Computed values

Within r2SCAN, an O atom (bonded to 1 In, 1 Ga and 1 Zn; 3.10 Å from the defect) at interstitial H (charge -1; as H on metal; nearest metals In at 1.8 Å, In at 1.9 Å, Ga at 3.1 Å, Ga at 3.2 Å and Zn at 3.4 Å) in amorphous InGaZnO4 (remark: not checked against measurements; a learned potential made the glass; usually not the lowest form at this charge; includes a lasting rearrangement of the glass; without the cell's charged background, about 0.2 eV higher per unit of positive charge; with the core hole its sign may differ) is found to have a ΔE_B(O 1s, initial state) with respect to the pristine-film O average of -0.09 eV and an initial-state O 1s core-level binding energy shift relative to the same atom in the defect-free structure of 0.02 eV.
Within r2SCAN, an O atom (bonded to 3 In and 1 Zn; 2.70 Å from the defect) at an O vacancy holding two H (charge +2; as one H on metal and a hydroxyl; the missing O was bonded to 2 In, 1 Ga and 1 Zn; nearest metals In at 1.6 Å, Ga at 2.4 Å, In at 2.5 Å, Zn at 2.8 Å and In at 3.7 Å) in amorphous In-Ga-Zn oxide (In:Ga:Zn = 4:1:1) (remark: not checked against measurements; a learned potential made the glass; without the cell's charged background, about 0.2 eV higher per unit of positive charge; with the core hole its sign may differ) is found to have a ΔE_B(O 1s, initial state) with respect to the pristine-film O average of 0.27 eV and an initial-state O 1s core-level binding energy shift relative to the same atom in the defect-free structure of 0.11 eV.
Within r2SCAN, an O atom (bonded to 2 In and 1 Zn; 2.72 Å from the defect) at an O vacancy holding two H (charge 0; as two H on metals; the missing O was bonded to 2 In, 1 Ga and 1 Zn; nearest metals In at 2.1 Å, In at 2.1 Å, Ga at 2.3 Å, Zn at 2.8 Å and Ga at 3.3 Å) in amorphous In-Ga-Zn-O (In:Ga:Zn = 3:1:2) (remark: not checked against measurements; a learned potential made the glass; includes a lasting rearrangement of the glass; with the core hole its sign may differ) is found to have a ΔE_B(O 1s, initial state) with respect to the pristine-film O average of -0.45 eV and an initial-state O 1s core-level binding energy shift relative to the same atom in the defect-free structure of 0.22 eV.
An O atom (bonded to 2 Ga and 1 Zn; 3.38 Å from the defect) at an O vacancy (charge 0; the missing O was bonded to 3 Ga; nearest metals Ga at 1.5 Å, Ga at 1.9 Å, Ga at 2.5 Å, Ga at 3.1 Å and Ga at 3.5 Å) in amorphous Ga-Zn-O with Ga:Zn = 5:1 was studied in r2SCAN (remark: not checked against measurements; a learned potential made the glass; with the core hole its sign may differ), where its ΔE_B(O 1s, initial state) with respect to the pristine-film O average equals 0.21 eV and its initial-state O 1s core-level binding energy shift relative to the same atom in the defect-free structure equals -0.09 eV.